Computed values

* Mn2Fe5Ni (space group P4mm): MACE-MPA-0 (machine-learned potential) enthalpy of formation 0.06 eV atom⁻¹
* AlAu5 (space group #123): LDA enthalpy of formation -0.17 eV atom⁻¹
* AlFeNbMg (space group #216): N12 enthalpy of formation -0.07 eV atom⁻¹
* CoLa2CaO6 (space group #148): LDA (remark: doubtful: it includes the strain energy of another functional's geometry) enthalpy of formation -3.00 eV atom⁻¹
* Cu3ClI2 (space group #44): LDA (remark: doubtful: it includes the strain energy of another functional's geometry) enthalpy of formation -0.41 eV atom⁻¹
* PtSSe (space group #186): SCAN (remark: doubtful: it includes the strain energy of another functional's geometry) enthalpy of formation -0.53 eV atom⁻¹
* SnMgCl6 (space group #149): WC enthalpy of formation -1.26 eV atom⁻¹
* LiAg9 (space group #83): PBEsol enthalpy of formation -0.05 eV atom⁻¹
* HfSrTeO6 (space group #149): LDA enthalpy of formation -2.72 eV atom⁻¹
* WSnSeS3, sheet: SOGGA enthalpy of formation -0.32 eV atom⁻¹
* Cr12La (space group #139): PBEsol enthalpy of formation 0.28 eV atom⁻¹
* Pb2SnHgS4 (space group P2/m): MACE-MPA-0 (machine-learned potential) enthalpy of formation -0.35 eV atom⁻¹
* Ta7Ge (space group #139): PBEsol enthalpy of formation -0.02 eV atom⁻¹
* Ga8AsP3Sb4 (space group #5): r²SCAN enthalpy of formation -0.33 eV atom⁻¹
* HfSn2Se5S (space group #8): MS-PBEl (remark: doubtful: it includes the strain energy of another functional's geometry) enthalpy of formation -0.64 eV atom⁻¹
* GaPdCaGe (space group #160): PET-MAD-S 1.6 (machine-learned potential) enthalpy of formation -0.63 eV atom⁻¹